First-principles data

When KPrCdSe3 [Cmcm] is calculated with HSE06, the net magnetic moment μ is 0.33 μB/atom.
When C24H16S2 [P21/c] (at 1.5 GPa) is calculated with LDA, the m_e* is 2.09 m_0.
When Co7Au [Fm-3m] is calculated with r2SCAN (remark: doubtful: the cell is unstable against strain in DFT), the second-order elastic constant C11 is 174.0 GPa, the second-order elastic constant C12 is 197.6 GPa and the second-order elastic constant C44 is 125.6 GPa.
When TiSeS4 [P2/m] (under biaxial strain of -3.6% in the (100) plane, other dimensions fixed) is calculated with HSE06+D3, the strong-absorption onset (α = 10 μm⁻¹) is 1.611 eV, the reflectance R at λ = 589 nm is 50.84 %, the refractive index n (λ = 589 nm) is 4.285, the k at 589 nm is 2.633, the refractive index n (λ = 193 nm) is 1.618 and the k at 193 nm is 2.761.
We ran r2SCAN on Mg2RuH6 [Fm-3m] (uniaxial strain ε = -2% along [111]) and found that its computed lowest direct bandgap is 3.504 eV.
When Cd5Zn2Se7 [R3m] (under biaxial strain of +1.5% in the (0001) plane, other dimensions fixed) is calculated with HSE06, the computed band gap is 1.54 eV.
When Tl2Li2SeTe [P4mm] is calculated with WC, the computed lowest direct bandgap is 1.083 eV.
When WReS2Te2 [P-3m1] is calculated with BEEF-vdW (remark: doubtful: it includes the strain energy of another functional's geometry), the heat of formation is -0.22 eV/atom.